Calculated properties

1. a-SiO<sub>2</sub> with 4.1 surface OH sites per nm², etch step (*O)3SiCl + HCl(g) → (*O)2SiCl2 + *OH (HCl breaking the Si-O back bond), Si site, reactant r(Si-O) = 1.61, 1.62, 1.64 Å and r(Si-Cl) = 2.04 Å, rupture of the 1.64 Å bond, A<sub>cell</sub> = 1.45 nm²: r2SCAN+rVV10 (remark: one patch of a glass that a learned potential made; one site of one small amorphous model; the reference surface relaxed to a lower form; the surface is metastable, as it has a lower form; charges from the smooth valence density) net charge of the gas-derived atoms at the transition state from Bader analysis -0.02 e, Σq_Bader (gas-derived atoms, products adsorbed) -0.06 e